crystal; space group; functional; remark; heat of formation [eV atom⁻¹]; measured
Se4TiZr; P2/m, no. 10; vdW-DF-C09; doubtful: it includes the strain energy of another functional's geometry; -1.30; -
H3Li4N3Zn; Imm2, no. 44; PBE+D3(BJ); doubtful: it includes the strain energy of another functional's geometry; -0.63; -
Si2TiZr; P2_1/m, no. 11; DFT (PBE); doubtful: it includes the strain energy of another functional's geometry; -0.82; -
O6Sr2TiZr; I4/m, no. 87; DFT (LDA); -; -3.59; -
CoCu2Ti; P4mm, no. 99; DFT (PBEsol); -; -0.12; -
Cd3InGaGeO8; Cm; DFT (LDA); -; -1.64; -
Cs4O6SeW; P3, no. 143; DFT (LDA); -; -1.87; -
AlAs5GaIn3; Cm, no. 8; DFT (PBEsol); -; -0.26; -
As2Mg2P4Zn; P-42m, no. 111; PET-MAD-S 1.6 (machine-learned potential); -; -0.06; -
CGe4Si3; P3m1, no. 156; PBE+rVV10L; doubtful: it includes the strain energy of another functional's geometry; 0.34; -
MoO8W3; P-6m2, no. 187; PBE+D3(BJ); -; -1.90; -
CdZn5S4TeSe; Cm; PBE+D3(BJ); doubtful: it includes the strain energy of another functional's geometry; -0.69; -
GeSb2Te4; R3m, no. 160; DFT (LDA); -; -0.10; GeSb2Te4 (layered tetradymite-like, R-3m): formation enthalpy -79.14 kJ/mol (298 K, silver-saturated, extrapolated from 455-505 K, EMF of galvanic cells)
Cs2ZnS2O6; R-3m; DFT (PBE); doubtful: it relaxed to a cell whose proportions differ from the given one's by over 8%; -1.46; -
AsGa7P3Sb3; R3, no. 146; DFT (PBEsol); doubtful: it includes the strain energy of another functional's geometry; -0.22; -
Pb2SSe3Sn2; I4/mmm, no. 139; rev-vdW-DF2; doubtful: it includes the strain energy of another functional's geometry; -0.54; -
NbSSe; P-3m1, no. 164; DFT (PBEsol); doubtful: it includes the strain energy of another functional's geometry; -1.01; -
Ge2Ir2NiPdSi2; Pm, no. 6; DFT (LDA); -; -0.46; -
ReMoS2Se2; C2/m; PBE+D3(BJ); -; -0.56; -
Ba3Sr; Fm-3m, no. 225; DFT (PBE); doubtful: it includes the strain energy of another functional's geometry; 0.02; -
La4Pt4BiSb3; P-43m; DFT (PBEsol); -; -1.11; -
Ga8S3SeTe4; P3m1, no. 156; PET-OMat-S+D3(BJ) (machine-learned potential); -; -0.44; -
Cl3CsMg; R-3m, no. 166; PBEsol+D3(BJ); -; -2.32; -
L12 LaPd3; Pm-3m; rev-vdW-DF2; doubtful: it includes the strain energy of another functional's geometry; -0.81; -